| Formula | Symmetry | experiment | Method | Remark | Result |
|---|---|---|---|---|---|
| Sc3CuN | Cmcm | - | r²SCAN | - | elastic constant C44 42.4 GPa; elastic constant C55 67.3 GPa; elastic constant C66 38.5 GPa |
| C12H32S2Si4 | P-1 | - | r²SCAN+rVV10 | - | number of electrons in occupied 3p states per Si atom 2.2; number of electrons in occupied 2p states per C atom 3.6; C 2p-band center vs. VBM (occupied states) -4.88 eV; number of electrons in occupied 1s states per H atom 0.6; H 1s-band center vs. VBM (occupied states) -5.26 eV; number of electrons in occupied 3p states per S atom 4.2 |
| rhombohedral La2BiS | R-3m, no. 166 | - | r²SCAN+rVV10 | - | reflectivity for light of wavelength 450 nm 34 %; reflectivity for light of wavelength 550 nm 35 %; reflectivity for light of wavelength 633 nm 27 %; reflectivity for light of wavelength 650 nm 27 % |
| tetragonal CaAg2V4O12 | P4/nbm, no. 125 | - | r²SCAN shifted to the HSE06 gap | - | direct absorption edge (α = 1 μm⁻¹) 3.12 eV; computed absorption threshold measured from the band-gap energy 0.00 eV; direct absorption edge (α = 10 μm⁻¹) 3.20 eV; direct-transition absorption coefficient α(589 nm) 0.00 per μm; maximum theoretical PV efficiency for a 0.5-micrometer-thick absorber (direct absorption only) 3.2 % |
| tetragonal ScNpZrO6 | P4_2nm, no. 102 | - | r²SCAN | - | formation energy -3.56 eV per atom |
| trigonal K2LiCoCl6 | P-3m1, no. 164 | - | r²SCAN+U+rVV10 shifted to the HSE06 gap | - | refractive index extrapolated to infinite wavelength 1.82; optical dielectric constant 3.30; n at 589 nm 1.88; long-wavelength refractive-index anisotropy 0.009; double refraction for 589 nm light 0.016; reciprocal dispersive power 16 |
| hexagonal Sm3MnAlS7 | P6_3, no. 173 | - | r²SCAN | 4f levels left out; 4f moments left out | pressure derivative of the band gap -16.5 meV/GPa; computed dE_g/d ln V 1.05 eV; computed slope of the minimum direct gap vs. ln(V/V0) 1.18 eV; logarithmic volume derivative of the magnetic moment 0.16; B 63.8 GPa |
| monoclinic V(C4O4)F·2H2O | P2_1/c, no. 14 | - | r²SCAN+U+rVV10 | - | pressure derivative of the band gap 21.6 meV/GPa; computed dE_g/d ln V -0.50 eV; computed slope of the minimum direct gap vs. ln(V/V0) -0.69 eV; logarithmic volume derivative of the magnetic moment 0.04; B 23.1 GPa |
| CuBi | Pmma | - | r²SCAN+rVV10 | - | mean net atomic charge of Cu from Bader analysis -0.08 e; mean net atomic charge of Bi from Bader analysis 0.08 e |
| orthorhombic Y3Nb3Ru10B4 | Amm2, no. 38 | - | r²SCAN | - | plasma energy 3.25 eV; rms electron group velocity at EF 3.36 ×10⁵ m/s; figure of merit ρ0λ 17.2 ×10⁻¹⁶ Ω m²; minimum plasma frequency 2.74 eV; maximum plasma frequency 3.92 eV; electrical resistivity times electron mean free path (ρ·λ) for transport along the best axis 11.4 ×10⁻¹⁶ Ω m² |
| monoclinic FeBO3 | P2_1/c, no. 14 | FeBO3 (R-3c): Néel temperature 348.35 K (single crystal) | r²SCAN+U | - | antiferromagnetic transition temperature 267 K; T_MFA 511 K; TCW -560 K; magnon bandwidth W 53 meV; max. magnon speed 19 km/s; minimum magnon velocity v_min 4.3 km/s |
| tetragonal Ba2TaNb4O9 | P4/mmm, no. 123 | - | r²SCAN | - | resistivity × MFP, worst axis 326 ×10⁻¹⁶ Ω m² |
| monoclinic Ag3IrF7 | Cm, no. 8 | - | r²SCAN | - | electron DOS mass mde 7.9 m_e; effective density of states in the conduction band at 300 K 5.6e+20 cm⁻³; energy separation to the next conduction band of the same spin 1.38 eV; energy of the opposite-spin conduction band minimum above the CBM 0.92 eV; valence-band hole effective mass 4.2 m_e; density-of-states mass md* for holes 4.4 m_e |
| monoclinic RhPd3Si4 | Pm, no. 6 | - | r²SCAN | - | real part ε1 of the complex permittivity for 633 nm light 7.3; imaginary part of the dielectric constant at a wavelength of 633 nm 17 |
| rhombohedral LaFeSi2 | R-3m, no. 166 | - | r²SCAN | - | computed electronic band gap 0.00 eV |
| HfZrP | Pnma | - | r²SCAN | - | formation energy -1.14 eV per atom |
| Ba3FeO4 | R-3c | - | r²SCAN+U | - | computed electronic band gap 2.66 eV |
| monoclinic Ca2LuReO6 | P2_1/c, no. 14 | - | r²SCAN | - | mean net atomic charge of Ca from Bader analysis 1.60 e; mean net atomic charge of Lu from Bader analysis 2.17 e; mean net atomic charge of Re from Bader analysis 2.56 e; mean net atomic charge of O from Bader analysis -1.32 e |
| monoclinic Mg2Pd2Zn3 | C2/m, no. 12 | - | r²SCAN | metallic, and in good metals electrons carry most of the heat | B/G 2.88; P-wave velocity VP 4.54 km/s; transverse acoustic velocity 2.21 km/s; average speed of sound 2.48 km/s; Debye temperature 299 K; minimum phonon thermal conductivity 0.81 W/(m K) |
| hexagonal CaCu2In3 | P6/mmm, no. 191 | - | r²SCAN | - | density of states at the Fermi level 0.27 per eV per atom |
| orthorhombic PbO | P2_12_12_1, no. 19 | - | r²SCAN + spin-orbit coupling | - | SOC-induced valence-band spin splitting 13 meV; spin-orbit-induced spin splitting in the conduction band 160 meV |
| B2 YbIn | - | - | r²SCAN | - | average volume of ytterbium atoms by Bader partitioning 18.8 Å³; average volume of indium atoms by Bader partitioning 34.9 Å³ |
| monoclinic AgHfO(PO4) | C2/c, no. 15 | - | r²SCAN shifted to the HSE06 gap | - | direct absorption edge (α = 1 μm⁻¹) 5.32 eV; computed absorption threshold measured from the band-gap energy 0.70 eV; direct absorption edge (α = 10 μm⁻¹) 6.01 eV; direct-transition absorption coefficient α(589 nm) 0.00 per μm; maximum theoretical PV efficiency for a 0.5-micrometer-thick absorber (direct absorption only) 0.0 % |
| CsMn2O4 | Pmmn | - | r²SCAN+U | - | average volume of cesium atoms by Bader partitioning 35.1 Å³; average volume of manganese atoms by Bader partitioning 7.6 Å³; average volume of oxygen atoms by Bader partitioning 13.7 Å³ |